First-principles data

DFT-PBEsol gives HfSn$_3$S$_7$Se [R3m] a mean atomic volume of 23.5 A^3/atom.
hybrid DFT (HSE06) predicts that Sr$_2$Ca$_4$TeSe$_5$ [C2] (remark: doubtful: it includes the strain energy of another functional's geometry) has a mixing energy relative to SrCa$_2$Te$_3$ and SrCa$_2$Se$_3$ in the Immm structure of 13.23 meV/atom.
DFT (r2SCAN) gives KAlSe$_2$ [I-42d] an average high-frequency dielectric constant of 4.239, an isotropically averaged refractive index n(λ → ∞) of 2.059 and a birefringence (n$_e$ − n$_o$) of -0.064.
mBEEF gives ZnSiO$_3$ [R3c] a directionally averaged hole effective mass (harmonic mean) of 1.990 mₑ.